Within PBE+D3(BJ), FeSbS₄ (space group Cm) (+4.5% [010]/[001] shear strain) is found to have a mean density of states in a window of roughly ±0.4 eV centred on E_F of 0.751 states/eV per atom, a maximum spin magnetic moment on a single atom of 1.858 μ_B, an E_strain of 0.829 meV/atom and a σ_shear of 0.256 GPa.
Within DFT-PBEsol, L10 CoPt (space group P4/mmm) (spin-paired calculation) is found to have a mean density of states in a window of roughly ±0.4 eV centred on E_F of 2.090 states/eV per atom and an energy relative to the ferromagnetically initialized state of 259.7 meV per Co atom.
Within LDA (VWN), GdRu₄Ga₈ (space group I4/mmm) (+3% (001) biaxial strain) is found to have a mean density of states in a window of roughly ±0.4 eV centred on E_F of 0.823 states/eV per atom, an electron spin polarization in an energy window around E_F of -4.82 % and a maximum spin magnetic moment on a single atom of 6.916 μ_B.
Within DFT-PBE, ordered Ge₀.₅SiSn₀.₅C (space group P3m1) (under uniaxial strain of +0.8% in the [112̄0] direction) is found to have a mean density of states in a window of roughly ±0.4 eV centred on E_F of 0.120 states/eV per atom.
WMo₂N₃ (space group Cm) was studied in DFT-r2SCAN, where its mean density of states in a window of roughly ±0.4 eV centred on E_F equals 0.446 states/eV per atom and its energy measured from that of the C2/m ordering with an unlike-pair fraction of 33% equals -0.043 meV/atom.
WHfS4 (space group P-3m1) (on the lattice of WMoS4) was studied in SCAN, where its mean density of states in a window of roughly ±0.4 eV centred on E_F equals 0.135 states/eV per atom.
La2V2O9 (space group C2/m) was studied in DFT-PBE, where its mean density of states in a window of roughly ±0.4 eV centred on E_F equals 0.122 states/eV per atom.
Si₈C₅Ge₃ (space group Pm) (pressurized to 5 GPa) was studied in DFT-PBE, where its mean density of states in a window of roughly ±0.4 eV centred on E_F equals 0.185 states/eV per atom.
Within optB88-vdW, Ga2AlN2P (space group P3m1) is found to have a mean density of states in a window of roughly ±0.4 eV centred on E_F of 0.066 states/eV per atom.
Hf5ZrN6 (space group P-6m2) (at 16 GPa) was studied in DFT-PBEsol, where its mean density of states in a window of roughly ±0.4 eV centred on E_F equals 0.233 states/eV per atom.
Within DFT (LDA), Sc₄Mn₇Al (space group P3̄m1) (under uniaxial strain of -1% in the [112̄0] direction) is found to have a mean density of states in a window of roughly ±0.4 eV centred on E_F of 1.132 states/eV per atom.
NiAuIn (space group P3m1) was studied in DFT-r2SCAN, where its mean density of states in a window of roughly ±0.4 eV centred on E_F equals 0.452 states/eV per atom.
ZrTaF₆ (space group I4/mmm) was studied in DFT-PBEsol, where its mean density of states in a window of roughly ±0.4 eV centred on E_F equals 0.733 states/eV per atom, its C11 equals 140.9 GPa, its C12 equals 151.8 GPa, its C13 equals 21.27 GPa, its C33 equals 270.4 GPa and its C44 equals -4.84 GPa.
GaB₅N₅P (space group P3m1) (+1.2% (0001) biaxial strain) was studied in GFN1-xTB (tight binding) (remark: doubtful: it relaxed to a cell whose proportions differ from the given one's by over 8%), where its mean density of states in a window of roughly ±0.4 eV centred on E_F equals 0.199 states/eV per atom, its E_strain equals -0.204 meV/atom and its mean in-plane stress (negative in compression) equals 2.560 GPa.
ordered CdSnSTe₀.₅Se₀.₅ (space group Pmm2) (in the unit cell of Pb₂Sn₂S₂TeSe) was studied in LAK (remark: doubtful), where its mean density of states in a window of roughly ±0.4 eV centred on E_F equals 0.192 states/eV per atom.
Within DFT-PBEsol, ScBa2Au3O7 (space group Pmmm) (at 8 GPa) is found to have a mean density of states in a window of roughly ±0.4 eV centred on E_F of 0.134 states/eV per atom.
Within DFT (LDA), Zr4Fe6AlSb (space group P-3m1) (spins alternating (0001) planes) is found to have a mean density of states in a window of roughly ±0.4 eV centred on E_F of 0.904 states/eV per atom, a maximum spin magnetic moment on a single atom of 1.340 μ_B and a relative energy vs. the run started from ferromagnetic order of 8.50 meV per Fe atom.
Within LAK, Ti₃Mo₃Al₂C₄ (space group P3̄m1) is found to have a mean density of states in a window of roughly ±0.4 eV centred on E_F of 0.352 states/eV per atom.
magnetite (iron(II,III) oxide) (under uniaxial strain of +1% in the [001] direction) was studied in DFT (LDA), where its mean density of states in a window of roughly ±0.4 eV centred on E_F equals 0.533 states/eV per atom, its electron spin polarization in an energy window around E_F equals -60.29 % and its maximum spin magnetic moment on a single atom equals 3.416 μ_B. As measured, unstrained Fe3O4 (Fd-3m) has an ordered moment of 3.7 μB (powder, for Fe, 298 K, B (octahedral) site, room temperature uncertain).
FeRu (space group R3̄m) was studied in DFT (LDA) (remark: not the ground state), where its mean density of states in a window of roughly ±0.4 eV centred on E_F equals 1.407 states/eV per atom and its maximum spin magnetic moment on a single atom equals 0.000 μ_B.
Within DFT-PBEsol, Hf₂Zr₃VN₆ (space group C2) (under uniaxial strain of -3% in the [010] direction) is found to have a mean density of states in a window of roughly ±0.4 eV centred on E_F of 0.382 states/eV per atom, an E_strain of 11.18 meV/atom and a uniaxial tensile stress (negative in compression) of -10.92 GPa.
TaSn (space group P6̄m2) was studied in DFT-r2SCAN, where its mean density of states in a window of roughly ±0.4 eV centred on E_F equals 1.141 states/eV per atom.
NbWMo₂S₈ (space group P3m1) was studied in r2SCAN+rVV10 (remark: doubtful), where its mean density of states in a window of roughly ±0.4 eV centred on E_F equals 0.180 states/eV per atom.
Within DFT-PBEsol, Fe₅Pt₂Ni₄Ag (space group Pmm2) (+2.25% [010]/[001] shear strain) is found to have a mean density of states in a window of roughly ±0.4 eV centred on E_F of 0.862 states/eV per atom, an electron spin polarization in an energy window around E_F of -46.59 %, a maximum spin magnetic moment on a single atom of 2.801 μ_B, an E_strain of 2.697 meV/atom and a σ_shear of 3.090 GPa.
YCu₄Al₈ (space group I4/mmm) (+3% (001) biaxial strain) was studied in DFT-PBEsol, where its mean density of states in a window of roughly ±0.4 eV centred on E_F equals 0.295 states/eV per atom, its E_strain equals 18.05 meV/atom and its mean in-plane stress (negative in compression) equals 6.270 GPa.
Within DFT-r2SCAN, LiZnC₁₂ (space group P6/mmm) is found to have a mean density of states in a window of roughly ±0.4 eV centred on E_F of 0.125 states/eV per atom.
Within optB88-vdW, GePtS2Se2 (space group P3m1) (+1.5% biaxial strain in the (0001) plane) (remark: doubtful: the average over energy may be far from the value at the Fermi level itself, and can even change the other way) is found to have a mean density of states in a window of roughly ±0.4 eV centred on E_F of 0.191 states/eV per atom.
Ta₃Co₈Al (space group C2/m) (pressurized to 4.5 GPa) was studied in DFT-PBE, where its mean density of states in a window of roughly ±0.4 eV centred on E_F equals 0.673 states/eV per atom.
Hf₄AlN₃ (space group P6₃/mmc) was studied in DFT-PBE, where its mean density of states in a window of roughly ±0.4 eV centred on E_F equals 0.240 states/eV per atom.
Within optB88-vdW, V4SeTe7 (space group P3m1) (on the lattice of Mo4SeTe7) is found to have a mean density of states in a window of roughly ±0.4 eV centred on E_F of 0.513 states/eV per atom, an electron spin polarization in an energy window around E_F of -13.50 % and a maximum spin magnetic moment on a single atom of 1.125 μ_B.
Co6HfZr2Si6 (space group C2/m) (+1% biaxial strain in the (100) plane) was studied in DFT-PBE, where its mean density of states in a window of roughly ±0.4 eV centred on E_F equals 0.622 states/eV per atom, its E_strain equals 2.789 meV/atom and its mean in-plane stress (negative in compression) equals 3.141 GPa.
Within LAK, HfRu3AlN3 (space group P-6m2) is found to have a mean density of states in a window of roughly ±0.4 eV centred on E_F of 0.441 states/eV per atom.